Simulation summary

formula, symmetry, case, functional, remark, result
tetragonal Al3Hf, I4/mmm, "off-center Cl on Hf's site, D0₂₂ phase", RPBE, not checked against measurements, "formation energy relative to that of Cl's most stable site (extreme Al-rich limit, where a native defect costs no energy) 0.00 eV; formation energy relative to that of Cl's most stable site (extreme Hf-rich limit, where a native defect costs no energy) 2.23 eV; formation energy relative to that of Cl's most stable site (chemical potentials midway between their two extremes) 0.79 eV"
monoclinic P21/c Hf0.25Zr0.75O2 with 3.12% cation-site Ca doping and 1.56% of O sites vacant for charge compensation, -, "fully relaxed Zr24Hf7CaO63 supercell, one special quasi-random structure", LDA, -, mean static permittivity (at fixed strain) 18.7; lowest principal static permittivity (at fixed strain) 15.5; middle principal static permittivity (at fixed strain) 19.6; highest principal static permittivity (at fixed strain) 21.2
separation of gas-phase Sr(O2CH) into neutral Sr and O2CH fragments, -, -, B2GP-PLYP-D3(BJ)//ωB97X-D3(BJ), not checked against measurements, bond dissociation energy at 0 K 4.86 eV
cubic ordered InAs0.25P0.75, P-43m, "Cr_i center, atomically ordered alloy", DD-RSH-CAM, a lower state may be missing; a further charge may be stable; this method missed its lab check, lowest stable charge 0.00 e